DFT results

[PBEsol+SOC] trigonal MnSeTe (P3m1): average DOS within approximately ±0.2 eV of the Fermi level = 0.464 states/eV per atom, largest local spin magnetic moment μ_spin = 3.216 μB, maximum absolute local orbital moment = 0.055 μB
[r2SCAN] WRuAg2 (Amm2): volume = 16.2 A^3/atom
[TASK] tetragonal Li₂CdPbO₄ (I4̄2m): conduction-band effective mass = 0.34 m_0
[GW (G0W0 from r2SCAN)] MgCd2SeTe2 (Cm): calculated band gap Eg = 2.20 eV
[HSE06] cubic Ag₇Sn (Fm3̄m) (remark: without LO-TO splitting): highest Γ-point phonon frequency = 158 1/cm
[PBEsol] tetragonal TiMo₇ (P4/mmm), ε_biax = -3% in the (001) plane: volume = 14.7 A^3/atom
[HSE06] tetragonal HfPdGe₂ (P4/mmm): volume = 16.7 A^3/atom
[HSEsol] orthorhombic BaSbAs (Amm2), under an applied pressure of 4.5 GPa: calculated band gap Eg = 0.00 eV
[r2SCAN] orthorhombic PbSi₇C₂Ge₆ (Imm2), +0.8% uniaxial strain parallel to [001]: volume = 19.0 A^3/atom
[PBEsol] orthorhombic Mg₂CdZnSe₃S (Amm2): bulk modulus B0 = 55 GPa
[PET-OMat-S (machine-learned potential)] orthorhombic Cs₄Cu₃Ag (Pmm2), +2% biaxial (001) strain at constant perpendicular cell length: strain energy = 2.539 meV atom⁻¹, half-trace of the in-plane stress tensor (compression negative) = 0.466 GPa
[HSEsol] cubic AuCu₄Sb (F4̄3m): average DOS within approximately ±0.2 eV of the Fermi level = 0.155 states/eV per atom
[PET-OMAD-S (machine-learned potential)] cubic SrCaAgAs (F4̄3m): enthalpy of formation = -0.70 eV per atom
[PBEsol] orthorhombic GaAl₂As₃ (Cmc2₁) (remark: without LO-TO splitting): highest Γ-point phonon frequency = 366 1/cm
[r2SCAN] BeZn3Hg2S5Se (Cm): conduction-band effective mass = 0.15 m_0
[HISS] tetragonal In₃Ga₂Al₂Sb₇ (I4̄m2): calculated band gap Eg = 1.17 eV
[r2SCAN] monoclinic RbLiZnS₂ (C2/c): lattice constant a = 7.531 Å, b-axis length = 11.18 Å, lattice constant c = 6.327 Å, theoretical density = 3.301 g/cm³, mean nearest-neighbour (NN) spacing = 2.582 Å, conventional-cell β = 123.1 °
[PBEsol] tetragonal SrHg₂Sn₂ (I4/mmm): volume = 27.7 A^3/atom
[revTPSS] rhombohedral ordered Sn₀.₂Ge₀.₈ (R3m), uniaxial strain ∥ [0001]: +1.6%, transverse dimensions constant: calculated band gap Eg = 0.00 eV
[r2SCAN] orthorhombic V₃GaN (Cmcm): calculated band gap Eg = 0.00 eV
[PET-OMAD-S (machine-learned potential)] monoclinic GaAlS₂Se (Cm), +1.2% uniaxial strain parallel to [010]: volume = 22.6 A^3/atom
[r2SCAN] cubic LiNi₇ (Fm3̄m): theoretical density = 8.302 g/cm³, mean nearest-neighbour (NN) spacing = 2.454 Å, lattice constant a = 6.940 Å, ⟨d⟩ from the Li site to its 12 NNs = 2.454 Å
[PBEsol] CuGeF6 (P-1): largest local spin magnetic moment μ_spin = 0.750 μB
[mBJ] rhombohedral MgLu₂HfO₆ (R3̄) (remark: doubtful): reciprocal of the direction-averaged inverse hole effective mass = 4.445 m_0
[r2SCAN] monoclinic Ag₂ZnSiSe₄ (Pc): low-frequency dielectric constant = 9.6
[r2SCAN] hexagonal Zr₄AlC₂Sb (P6̄m2): average DOS within approximately ±0.2 eV of the Fermi level = 0.365 states/eV per atom
[LAK] C49 zirconium disilicide, -1.5% uniaxial strain parallel to [100]: average DOS within approximately ±0.2 eV of the Fermi level = 0.219 states/eV per atom
[r2SCAN] monoclinic ordered Cs₂Se₀.₅S₂.₅ (Cm): calculated band gap Eg = 1.54 eV
[PET-OMAD-S (machine-learned potential)] orthorhombic TaW₂Mo (Immm): enthalpy of formation = -0.10 eV per atom
[BEEF-vdW] trigonal ordered SnS₁.₅Te₀.₅ (P3m1), at the lattice parameters of Zr₂S₃Te: average DOS within approximately ±0.2 eV of the Fermi level = 0.313 states/eV per atom
[r2SCAN] SrCa3Te2S2 (Cmmm): volume = 29.2 A^3/atom
[r2SCAN] tetragonal Rh₃P₂ (P4̄m2): ρ × λ parallel to the c axis = 13.77 10⁻¹⁶ Ω m²